| Compound | Space group | Functional | Formation energy from the elements [eV per atom] |
|---|---|---|---|
| TiPt2Al | Fm-3m | HSE06 | -1.08 |